Calculated properties

Within PET-OMat-S (machine-learned potential), CoNiCu4Al4 (Cm) is found to have a volume of 13.3 Å³ per atom.

Nb2MoO8 (Cmm2) (fixed V2MoO8 cell) was studied in r2SCAN, where its mean NN distance equals 1.799 Å and its average distance from the Nb site to its 5 nearest neighbors equals 1.910 Å.

Within PET-OMat-S (machine-learned potential), NiGe2SeTe2 (I4/mmm) (remark: not the ground state) is found to have a single-crystal elastic constant C44 of 18.27 GPa, a ν (Hill average) of 0.243, a speed of sound (longitudinal, polycrystalline) of 3.636 km/s, a polycrystalline transverse sound velocity of 2.119 km/s and a θD from elastic constants of 245.5 K.

Co2Ni3Cu2Al7 (Amm2) was studied in MACE-MPA-0 (machine-learned potential), where its bulk modulus equals 165 GPa.